Calculated properties

Crystal; Symmetry; System; Theory; Remark; Principal ²⁹Si hyperfine value (smallest in size) [MHz]; Principal ²⁹Si hyperfine value (middle in size) [MHz]; Principal ²⁹Si hyperfine value (largest in size) [MHz]
4H-SiC; P63mc; Mg on Si's site next to Si on C's site, 4H polytype, charge +1, spin 1/2, on the hexagonal site of Si and the quasi-cubic site of C, about Cs symmetry, nucleus: Si with 3 Si at 2.30 to 2.47 Å, 2 C at 2.31 to 2.33 Å and 1 Mg at 2.46 Å, part of the defect and with the most spin; DFT-HSE06; "this charge is never the stable one; the isotropic part lacks core polarization"; 13.8; 79.4; 81.3